Computed values

Cs2SnBr2F2 (201) surface (space group No. 62) by r2SCAN meta-GGA → γ_surf 0.11 J m-2
A15 Mo3Ir (110) surface by r2SCAN meta-GGA → γ_surf 3.05 J m-2
Zr3Rh2IrIn3 (10-11) surface (space group No. 174) by DFT-LDA → γ_surf 1.80 J m-2
delafossite CuRhO2 (space group R-3m), (01-12) surface by r2SCAN meta-GGA → γ_surf 1.16 J m-2